rhombohedral Y2C(0001)/rhombohedral KTbS2(0001), fit 2 | r²SCAN+rVV10 (remark: this method failed a lab check: work of separation) | work of separation (WoS): 0.182 J m⁻²
face-centered cubic Al(111)/rhombohedral CaMgC2O6(10-11) | r²SCAN+rVV10 (remark: this method failed a lab check: work of separation) | work of separation (WoS): 0.363 J m⁻²
bilayer with MoxW1−xSe2 (x = 0.25) on top of WSeS | HSE06 with r²SCAN's spin-orbit shift | calculated bandgap of the bottom layer: 1.90 eV | calculated bandgap of the top layer: 1.74 eV
trigonal SnSe2(0001)/monoclinic LaNbO4(110), fit 3 | r²SCAN+rVV10 | work of separation (WoS): 0.343 J m⁻² | shortest interatomic distance across the interface: 3.01 angstrom | dipole-induced potential shift at the interface: 0.383 eV